Simulation summary

Formula & Symmetry & Case & Functional & Remark & a$_{iso}$(²⁷Al) [MHz] & Axial part b of the aluminum-27 hyperfine interaction (A∥ = A$_{iso}$ + 2b) [MHz] \\
\hline
wurtzite aluminum nitride & P6$_3$mc & Y–vacancy complex (YAl–VAl), charge -1, spin 1, about Cs symmetry, nucleus: Al with 4 N at 1.86 to 1.89 Å, 1.86 Å from the atom with the most spin, mean of 2 alike & r2SCAN on HSE06 geometries & the isotropic part lacks core polarization & -14.1 & 0.32 \\